[Cr(C3H2O4)(H2O)4]⁺ in aqueous solution, octahedral, quartet, ligand bound by 2 carboxyl O; ligand, in any protonation state: malonate; ωB97M-V/SMD//B3LYP-D4 with no outer waters; Cr–ligand Wiberg bond order (carboxyl O donor): 0.51; lowest Cr–OH2 Wiberg bond index: 0.29; largest Cr–water Wiberg bond order: 0.33